Computed values

- Tb-Pd-Ga compound TbPdGa [Pnma, No. 62]: r²SCAN V/N 19.6 A^3/atom
- nickel technetium oxide (NiTcO2) [C2/m, No. 12]: r²SCAN+U magnetization 0.29 T, spin polarisation P(E_F) -35 %
- Rb2Np3O8(TeO3)2 [P-1]: r²SCAN+U Np–O nearest-neighbor distance 1.78 Å, Te–O nearest-neighbor distance 1.87 Å, Rb–O nearest-neighbor distance 2.88 Å
- silver nickel bromide (AgNiBr4) [P2/m, No. 10]: r²SCAN+U+rVV10 average Bader charge of Ag 0.64 e, average Bader charge of Ni 1.02 e, average Bader charge of Br -0.42 e
- La-Sc-Zn compound LaSc3Zn4 [P4/mmm, No. 123]: r²SCAN V/N 20.5 A^3/atom
- CdTiO3 [Pnma]: r²SCAN hole effective mass along the c axis 2.4 m0, hole effective mass along a 3.9 m0, hole effective mass along the b axis 4.8 m0
- Y-Ag-Al compound YAg6Al4 [P-6m2, No. 187]: r²SCAN second-order elastic constant C11 135 GPa, second-order elastic constant C12 95.6 GPa, second-order elastic constant C13 65.9 GPa, second-order elastic constant C33 148 GPa, second-order elastic constant C44 37.6 GPa
- barium silver antimonide (BaAg3Sb2) [C2/m, No. 12]: r²SCAN+rVV10 Bader volume averaged over Ba sites 28.3 Å3, Bader volume averaged over Ag sites 20.6 Å3, Bader volume averaged over Sb sites 31.6 Å3
- Sc2NTe [R-3m, No. 166]: r²SCAN Bader volume averaged over Sc sites 10.7 Å3, Bader volume averaged over N sites 16.9 Å3, Bader volume averaged over Te sites 31.1 Å3
- radium calcium osmium oxide (Ra2CaOsO6) [Fm-3m, No. 225]: r²SCAN unscreened free-carrier plasma energy ħω_p 0.77 eV, lowest plasmon frequency 0.79 eV, transparency window width above the plasmon energy 0.26 eV, solar absorptance of an opaque sample 79 %, visible light transmittance of a 10 nm film 84 %, average interband dielectric loss factor ε″ over the 800–2500 nm band 1.8
- La-Ni compound La2Ni7 [R-3m, No. 166]: r²SCAN modulus of rigidity 47.5 GPa, tensile modulus 127 GPa, Poisson's ratio σ 0.34, ρ 8.66 g/cm3, bulk modulus −V(∂P/∂V) 131 GPa, universal elastic anisotropy index 0.21; vs expt.: La2Ni7 (Ce2Ni7 type, P63/mmc): density = 8.345 g/cm³ (single crystal, 293 K, X-ray density, single-crystal X-ray diffraction)
- AcB2O4Br [P-1]: r²SCAN effective mass of holes at 9° to the ac-plane normal 0.66 m0, hole effective mass along a 6.5 m0
- CH5NaO6P2 [P21/c, No. 14]: r²SCAN+rVV10 main component V_zz of the EFG tensor at C 0.34 ×10²¹ V/m², (V_xx − V_yy)/V_zz at the C site 0.22
- La-Sc-Ga compound La3Sc4Ga4 [Immm, No. 71]: r²SCAN magnetization 0.094 T, spin polarisation P(E_F) 39 %
- magnesium manganese bromide (Mg3MnBr8) [R-3m, No. 166]: r²SCAN+U+rVV10 V/N 26.7 A^3/atom
- SiP4H8 [P21/c, No. 14]: r²SCAN+rVV10 bulk modulus B 7 GPa
- TaPd12Al3 [P4/mmm]: r²SCAN bulk modulus B 188 GPa
- cobalt manganese selenide (CoMn5Se12) [C2/m, No. 12]: r²SCAN+rVV10 enthalpy of formation -0.61 eV atom⁻¹
- BaAlF6 [R-3m]: r²SCAN ratio of absorption cross-section to particle volume for a small sphere suspended in water at wavelengths of 400 to 700 nm 2.4 μm²/μm³, ratio of absorption cross-section to particle volume for a small sphere suspended in water at wavelengths of 700 to 1350 nm 14 μm²/μm³
- HfNbSi [I4/mmm]: r²SCAN magnitude of the Nb quadrupole coupling constant 20.1 MHz, highest-frequency Nb NQR line 3.19 MHz, main component V_zz of the EFG tensor at Si -0.88 ×10²¹ V/m², (V_xx − V_yy)/V_zz at the Si site 0.00
- K5H4Cl [R-3m, No. 166]: r²SCAN shifted to the HSE06 gap long-wavelength refractive index 1.57, high-frequency dielectric constant 2.46, index of refraction at 589 nm 1.61, Δn (long-wavelength limit) 0.002, birefringence value (Δn) at λ = 589 nm 0.002, ν_d 21
- Gd(NO3)3 [P21/c, No. 14]: r²SCAN+rVV10 modulus of rigidity 13.8 GPa, tensile modulus 35.3 GPa, Poisson's ratio σ 0.28, ρ 3.50 g/cm3, bulk modulus −V(∂P/∂V) 24.5 GPa, universal elastic anisotropy index 1.8
- Sr4Ca4Mn7TiO24 [Cm]: r²SCAN+U ρ 5.11 g/cm3
- Dy-Cu-Sn compound Dy3Cu4Sn4 [Immm, No. 71]: r²SCAN unscreened free-carrier plasma energy ħω_p 3.17 eV, lowest principal unscreened plasma frequency 2.51 eV, lowest plasmon frequency 14.30 eV, solar absorptance of an opaque sample 49 %, visible light transmittance of a 10 nm film 24 %, width of the photon-energy range with hyperbolic dispersion 0.00 eV
- calcium palladium copper germanide (Ca2Pd3CuGe4) [P-4m2, No. 115]: r²SCAN unscreened free-carrier plasma energy ħω_p 5.30 eV, lowest principal unscreened plasma frequency 3.73 eV, lowest plasmon frequency 13.39 eV, −ε′/ε″ (633 nm) 1.2, solar absorptance of an opaque sample 30 %, visible light transmittance of a 10 nm film 44 %
- radium palladium fluoride (RaPdF6) [R-3m, No. 166]: r²SCAN m_n* parallel to the (001) plane 3.2 m0, electron effective mass m_e* along the c direction 2.7 m0
- magnesium rhodium arsenide (MgRhAs) [P-62m, No. 189]: r²SCAN modulus of rigidity 41.7 GPa, tensile modulus 113 GPa, Poisson's ratio σ 0.36, ρ 7.00 g/cm3, bulk modulus −V(∂P/∂V) 132 GPa, universal elastic anisotropy index 1.8
- CaGeTe2 [R-3m, No. 166]: r²SCAN+rVV10 theoretical min. direct gap (incl. SOC) 1.52 eV
- barium plutonium niobium oxide (Ba2PuNbO6) [C2/m, No. 12]: HSE06 theoretical E_g^dir 1.76 eV
- Zr-Rh-Zn compound Zr6RhZn [R-3, No. 148]: r²SCAN main component V_zz of the EFG tensor at Zr 11.8 ×10²¹ V/m², (V_xx − V_yy)/V_zz at the Zr site 0.52, magnitude of the Zr quadrupole coupling constant 50.1 MHz, highest-frequency Zr NQR line 14.3 MHz, main component V_zz of the EFG tensor at Rh 4.41 ×10²¹ V/m², (V_xx − V_yy)/V_zz at the Rh site 0.00
- C20H24Br2N8O6S2 [P-1, No. 2]: r²SCAN+rVV10 shifted to the HSE06 gap energy at which direct absorption first reaches 1 per micrometre 3.27 eV, theoretical offset of the absorption onset above the band gap 0.08 eV, energy at which direct absorption first reaches 10 per micrometre 3.65 eV, direct-transition absorption coefficient α(589 nm) 0.00 per μm, ideal solar cell efficiency for a 0.5 μm thick absorber with direct absorption only 1.3 %
- Ba4N12Te [R-3, No. 148]: r²SCAN CIELAB lightness L* 56, colour parameter a* -2, CIELAB b* (+ yellow, − blue) 20, C* 20